With HISS, we obtain for the Ta(Hf) defect in ordered Hf₀.₅Zr₀.₅O₂ (Pc) (total spin moment of 1 μB in the 0 charge state and 2 μB in the -1 charge state) (remark: the host also self-traps holes; such values missed their lab check) a 0 K emission peak width (FWHM) for capture of a VBM hole by the -1 charge state of 0.58 eV. Calculations on the (C(O) + Cl(O)) complex in alpha-aluminum(III) oxide (R3̄c) (charge 0, spin 1/2, about C1 symmetry, nucleus: C with 4 Al at 1.90 to 1.97 Å, part of the defect and with the most spin) with DFT-HSE06 yield a ¹³C hyperfine tensor eigenvalue with the smallest absolute value of -25.5 MHz, a ¹³C hyperfine tensor eigenvalue with the second-largest absolute value of -25.8 MHz, a ¹³C hyperfine tensor eigenvalue with the largest absolute value of 170 MHz and a part of the ¹³C hyperfine constant a_iso due to core-electron spin polarization of -72.8 MHz. Calculations on randomly placed Zr atoms on Si sites in nickel monosilicide (Pnma) (6% of Si sites, equivalent to 3.1 per 100 total lattice sites) with DFT-PBEsol (remark: many defects may have changed form on relaxing) yield a typical dNN(Zr–Zr) of 4.38 angstrom, a typical dNN(Zr→Si) of 2.76 angstrom, a typical dNN(Zr→Ni) of 2.48 angstrom, a typical dNN(Si–Si) of 2.64 angstrom, a typical dNN(Si→Ni) of 2.27 angstrom and a typical dNN(Ni–Ni) of 2.60 angstrom. With RPBE at r2SCAN's lattice, we obtain for the (B(Ga) + P(N)) complex in wurtzite gallium mononitride (charge 0, Cs symmetry, local vibrational mode: the highest of 7) a mode frequency (harmonic) of 835 cm-1. Calculations on a free-standing (001) film of 6 cation layers cut from monoclinic (P21/c) Hf0.5Zr0.5O2 (Hf and Zr in alternate planes, 2×1 cell, bare, doped with 2 In for Hf and 1 O vacancy per 53 Å² cell, dopants in the middle layers) with r2SCAN+rVV10 (remark: not checked against measurements) yield a mean effective coordination number (ECoN) of In of 5.35, an average nearest-neighbor bond length of In of 2.137 angstrom, an average atoms-in-molecules (AIM) charge on indium of 1.96 e, a minimum distance between indium atoms of 3.49 angstrom, a separation of the closest In–V_O pair of 2.04 angstrom and an average change in bond vectors far from the dopants of 0.15 angstrom. With r2SCAN+rVV10, we obtain for the band of the O-H stretch of weakly hydrogen-bonded OH bonded to Si (one mode per cell) at the reacting site after the step Hf-O-H* + SiMe3(NMe2) → Hf-O-SiMe3* + HNMe2 (earlier: HfCl4 binds at O-H and loses Cl as HCl, then H2O replaces the grafted group's Cl with OH, releasing HCl (three times)) on SiO₂(101) (α-cristobalite, 4.9 single silanols/nm²) (in-plane cell area of 1.6 nm²) (remark: not checked against measurements; the product may have lower forms) an IR intensity per cell from the dynamic dipole normal to the surface of 74 km/mol. Calculations on interstitial H in amorphous In-Sn oxide (In:Sn = 9:1) with DFT-r2SCAN (remark: a learned potential made the glass; not checked against measurements; the RPA puts such levels lower in energy; some of its traps are shallow in r2SCAN, and may ionise in a larger cell) yield an inter-sample standard deviation of the +1/-1 thermodynamic charge transition level, between the lowest-energy sites of each charge state of 0.05 eV. Calculations on gaseous Cr(C6H6)(CO)3 (name: (benzene)tricarbonylchromium) with r2SCAN-D4//ωB97X-D3(BJ) (remark: not checked against measurements; the double hybrid and the other functionals disagree; the ion is at best metastable; a dipole-bound anion wouldn't show in this basis) yield an EA_adiab of 0.41 eV. With DFT-HSE06, we obtain for O vacancy near the amorphous La₂O₃/amorphous SiO₂ interface (a-La₂O₃ side, 3.1 Å from interface 1, site with 4 La nearest neighbors) (remark: one site in one model; the glass itself may hold the carrier; a lower structure may be missing; this method missed its lab check) an energy of the vertical +2 → +1 charge transition level measured from the valence band edge of amorphous La₂O₃ of 4.74 eV, a Franck-Condon relaxation energy in charge state +1 after the vertical transition from +2 of 0.93 eV, an energy of the vertical +1 → +2 charge transition level measured from the valence band edge of amorphous La₂O₃ of 2.80 eV, a Franck-Condon relaxation energy in charge state +2 after the vertical transition from +1 of 1.01 eV and an offset ΔQ of the potential energy minima in the configuration coordinate diagram, +2/+1 of 3.7 amu^½ Å. With LAK on r2SCAN geometries, we obtain for a Zn atom (bonded to 3 O; to 4 O without the defect; 2.06 Å from the defect) at an O vacancy (charge 0; the missing O was bonded to 1 In, 2 Ga and 1 Zn; nearest metals In at 1.6 Å, Ga at 2.0 Å, Zn at 2.1 Å, Ga at 2.2 Å and Zn at 3.6 Å) in a-InGaZnO (In:Ga:Zn = 1:3:2) (remark: such values missed their lab check; a learned potential made the glass) a nuclear quadrupole coupling constant C_Q of ⁶⁷Zn of 28.8 MHz. With DFT-r2SCAN, we obtain for an H atom (neighbours In at 1.68 Å (which has 3 O); nearest O at 2.36 and 2.58 Å) at an O vacancy with one H 2.4 Å away (charge 0; as H on metal; the missing O was bonded to 2 In and 1 Zn; the metals nearest to the vacant site are In at 1.9 Å, In at 2.3 Å, Zn at 2.4 Å, In at 3.2 Å and Zn at 3.3 Å) in low-density amorphous InGaZnO₄ (5.53 g/cm³) (remark: a learned potential made the glass; this form is never the stable one in HSE06) a Ns↑ − Ns↓ in the atom's PAW sphere of 0.019 electrons. With HISS, we obtain for the Na(Ga) defect in β-gallium sesquioxide (Ga site surrounded by 6 O atoms averaging 2.00 Å away, m_tot(q = +1) = 1 μB, m_tot(q = 0) = 0 μB) (remark: such values missed their lab check) a relaxation energy in charge state +1, from the equilibrium geometry of charge state 0 of 1.38 eV, a Huang–Rhys factor on the q = +1 potential energy surface, starting from the q = 0 structure of 38, an effective vibrational energy ħΩ of the charge +1 state along the +1/0 configuration coordinate of 32 meV, a relaxation energy in charge state 0, from the equilibrium geometry of charge state +1 of 1.50 eV, a Huang–Rhys factor on the q = 0 potential energy surface, starting from the q = +1 structure of 36 and an effective vibrational energy ħΩ of the charge 0 state along the +1/0 configuration coordinate of 37 meV. Calculations on the Pt(Ti) defect in tetragonal strontium titanium trioxide (charge -1, spin 1/2, about C1 symmetry, nucleus: Ti with 6 O at 1.81 to 2.06 Å, 3.94 Å from the atom with the most spin) with r2SCAN on HSE06 geometries (remark: some of the distortion may be the host's own) yield a Voronoi atomic spin population ρ of 0.060 electrons. Calculations on a single tin adatom on 4H-SiC(0001) bearing one H on each top Si atom with transition-state theory on HSE06//r2SCAN+rVV10 with r2SCAN+rVV10's prefactor (remark: the same calculation in r2SCAN+rVV10 missed its lab check on barriers) yield a hop frequency per pathway in the easiest direction at 25 °C of 4.5e+09 s⁻¹ and a hop frequency per pathway in the easiest direction at 100 °C of 1.2e+10 s⁻¹. Calculations on a Ga atom (bonded to 4 O; 3.51 Å from the defect) at an O vacancy with one H 3.4 Å away (charge +1; as H on metal; the missing O was bonded to 1 In and 3 Ga; the metals nearest to the vacant site are Ga at 1.8 Å, Ga at 2.0 Å, Ga at 2.2 Å, In at 2.7 Å and Ga at 3.3 Å) in amorphous InGaO_x (In/Ga = 1/2) with HSE06 on r2SCAN geometries (remark: such values missed their lab check; a learned potential made the glass; the sign means little, as η is near 1) yield a ⁷¹Ga C_Q of -10.4 MHz. With r2SCAN+rVV10, we obtain for the etch step (*Si)2SiCl2 + H(g) → (*Si)SiHCl2 + *Si• (H• breaking the Si-Si back bond; once the site has reacted with 1 Cl2) on Cl-covered Si₀.₅Ge₀.₅(100) surface (2×1, 1 Cl on each dimer atom) (at a site with one Si that starts bonded to Cl at 2.04, Cl at 2.06, Si at 2.33 and Si at 2.33 Å, whose 2.33 Å bond breaks, 1.22 nm² cell) (remark: includes the strain of a crowded layer; one random arrangement of the alloy) a ZPE correction to the reaction energy (separated reactants → product) of 0.21 eV. With r2SCAN+rVV10, we obtain for the reaction Si(SiH3)4(g) → Si(SiH3)3* + SiH3* (dissociative adsorption) at the two atoms of one dimer (bare Si and bare Si) on otherwise H-terminated Si(001)-(2×1) (in-plane supercell area of 2.36 nm²) a ZPE correction to the activation energy relative to the adsorbed state of -0.03 eV, a ZPE(TS) − ZPE(separated reactants) of -0.02 eV, a zero-point energy correction to the adsorption energy before reaction of 0.00 eV and a zero-point correction to the reaction energy from the separated reactants to the product of 0.02 eV. Calculations on an O atom (bonded to 1 In and 2 Ga; 2.94 Å from the defect) at an O vacancy holding one H (charge -1; as H on metal; the missing O was bonded to 3 In; nearest metals In at 1.8 Å, In at 2.3 Å, In at 2.5 Å, Zn at 2.9 Å and Ga at 3.0 Å) in amorphous In-Ga-Zn oxide (In:Ga:Zn = 2:3:1) with LAK on r2SCAN geometries (remark: such values missed their lab check; a learned potential made the glass; metals trap two of the electrons, and in HSE06 such forms are almost never as stable as charge +1) yield a ¹⁷O C_Q of 5.62 MHz. Calculations on H_i defect in amorphous In-Sn-Zn oxide, cation ratio In:Sn:Zn = 4:1:1 (per-site values, averaged) with HSE06 + transition-state theory with r2SCAN prefactors (remark: a learned potential made the glass; not checked against measurements; in r2SCAN it would probably ionise first at some sites; a larger cell would probably lower r2SCAN's barrier at some sites) yield a log10 of the jump rate in Hz at 100 °C, lowest-barrier H hop between metal neighbours, charge state -1 of 3.4, a log10 of the jump rate in Hz at 250 °C, lowest-barrier H hop between metal neighbours, charge state -1 of 6.2 and a log10 of the jump rate in Hz at 400 °C, lowest-barrier H hop between metal neighbours, charge state -1 of 7.8. With scalar-relativistic CCSD(T), we obtain for the Co–Sb pair (neutral atoms, isolated) (lowest state found, impact parameter b = 0, vs. Ecm) (remark: not checked against measurements; less sure, as one determinant describes the pair poorly) a turning-point distance for a collision energy of 100 eV of 1.102 angstrom. With rev-vdW-DF2, we obtain for an ordered monolayer of the thiol C6H5F9S (R-SH → RS* + ½ H2, R = 1H,1H,2H,2H-perfluorohexyl) on uncoated NiAl(110) substrate (3.46 molecules per square nanometre, with 2 in the computational cell) (remark: this kind of calculation missed its lab check) a d_SAM (top uncoated-surface atom to top adsorbate atom, excl. H) of 8.6 angstrom. With r2SCAN ΔSCF on r2SCAN+rVV10 geometries, we obtain for an N atom (bonded to 3 C and Al) of intact adsorbed AlH3(NMe3) on 1 ML H(fcc)/Ru(0001) (θ = 0.99 nm⁻²) (remark: not checked against measurements; the hole is probably overscreened in this small cell) a core-level N 1s binding-energy shift (relative to N bonded to 3 C and Al in gaseous AlH3(NMe3), after adding the adsorbate-free surface's work function) of -0.39 eV and a final-state (screening) part of the N 1s shift (relative to N bonded to 3 C and Al in gaseous AlH3(NMe3), after adding the adsorbate-free surface's work function) of -1.62 eV. Calculations on a 3-atom Mg cluster on bare monoclinic HfO2(-111) (lowest form found, unreacted with the surface) with rev-vdW-DF2 (remark: the same calculation in r2SCAN+rVV10 missed its lab check; rests on an intact structure that is metastable against reacting with the surface) yield an average adatom–adatom binding energy per atom of the cluster, isolated-adatom reference (positive = attractive) of 0.16 eV and a ΔE for detaching one adatom to infinite separation on the surface of 0.55 eV. Calculations on the reaction Ti* + F* + HI(g) → TiI* + HF(g) at a top Ti atom (originally bonded to 4 O and 2 F) on fluorinated anatase TiO₂(101) at 10.3 F/nm² (surface area of 1.16 nm² per cell) with RPBE//r2SCAN+rVV10 (remark: not checked against measurements) yield a ligand uptake energy (negative = exothermic) of 0.38 eV. Calculations on sodium diffusion by exchange with a vacancy in osmium (P6₃/mmc) (substitutional on the Os site, paired with V_Os) with DFT-r2SCAN yield a net Bader charge of the Na atom in the transition state of 0.75 e, a magnetic moment of Na at the transition state of 0 μ_B, a defect relaxation volume in the saddle-point configuration of 2.0 Å3 and a minimum Na-Os distance at the transition state of 2.67 angstrom. With DFT-HSE06, we obtain for interstitial As in Bi3SbTe6 (R-3m) (an ordered alloy) (remark: a lower state may be missing; spin-orbit coupling matters here, and is left out; this method missed its lab check) a (+3/+1) transition level above the valence band of 0.43 eV, a (+3/+1) transition level below the conduction band of 0.29 eV, a (+1/-1) transition level above the valence band of 0.44 eV and a (+1/-1) transition level below the conduction band of 0.28 eV. Calculations on Al-terminated D023-ZrAl₃(110) under thermal ALD of ZrAl₃ with ZrBr₄ and Al(CH₃)₃ pulses in that sequence (doses: 10 Pa for 2 s then 100 Pa for 10 s, with 5 s purges) with a mean-field microkinetic model on r2SCAN+rVV10//rev-vdW-DF2 (worse than guessing on published processes) (remark: this model missed its lab check; saturation is unsure, as dense layers rebuild the surface; no growth of ZrAl3; that may be false, as this functional puts deposition too far uphill) yield a net Al GPC at 100 °C of -0.0087 atoms/nm² and a net Zr GPC at 100 °C of 0.0077 atoms/nm². With DFT-HSE06, we obtain for the (C(N) + Mg(Si)) complex in β-trisilicon tetranitride (P6₃/m) (charge 0, spin 1/2, on the N site with 3 Si at a mean 1.73 Å, about C1 symmetry, nucleus: N with 3 Si at 1.71 to 1.72 Å, 2.56 Å from the atom with the most spin) an isotropic ¹⁴N hfcc of 3.62 MHz, a dipolar hyperfine coupling T of ¹⁴N (A∥ = A_iso + 2T) of 2.57 MHz, an e²Qq/h (¹⁴N) of -1.90 MHz, an EFG asymmetry parameter η of 0.14, a Voronoi atomic spin population ρ of 0.043 electrons and a Ns↑ − Ns↓ in the atom's PAW sphere of 0.002 electrons. Calculations on one CO2 molecule in amorphous-phase As₂Se₃ (energetically preferred site in one glass model, centered 2.54 Å from the nearest atom of the unperturbed network, closest approach O–As at 2.93 Å, guest at rest) with r2SCAN+rVV10 (remark: a learned potential made the glass) yield a 7th highest harmonic frequency of the guest (host atoms fixed) of 100 cm-1, a 8th highest harmonic frequency of the guest (host atoms fixed) of 90 cm-1 and a 9th highest harmonic frequency of the guest (host atoms fixed) of 70 cm-1. Calculations on the Cu(Al) defect in ordered AlSb₀.₅As₀.₅ (P4̄m2) (ordered alloy) with DFT-HSE06 yield a dNN(Cu–As) at q = 0 of 2.40 angstrom, a magnitude of the Cu displacement from its lattice site for defect charge 0 of 0.18 angstrom, a dNN(Cu–As) at q = -1 of 2.42 angstrom, a magnitude of the Cu displacement from its lattice site for defect charge -1 of 0.11 angstrom, a dNN(Cu–As) at q = -2 of 2.41 angstrom and a magnitude of the Cu displacement from its lattice site for defect charge -2 of 0.08 angstrom. With DFT-PBEsol, we obtain for niobium(III) nitride (Fm3̄m) (isotropic in-plane tensile strain, (100) orientation, out-of-plane lattice spacing optimized) (remark: not checked against measurements; in r2SCAN the structure is unstable, or nearly so, even before it's strained; earlier instabilities weren't tested) an ideal biaxial strength (first maximum of the true stress) of 41.5 GPa and a nominal equibiaxial strain at the stress maximum of 14 %. Calculations on subsurface F_i beneath Si/Ti-terminated Ti₅Si₃(0001) (least strongly bound atom of the F adlayer (10.4 nm⁻², 5 per cell), lowest-energy site at a depth of up to 2.15 Å, other adatoms remaining on the surface) with rev-vdW-DF2 (remark: this method missed its lab check on pure metals; reference state: metastable, as a structure with one of the layer's atoms under the surface lies lower) yield an E_rel with respect to F_ads of -1.32 eV.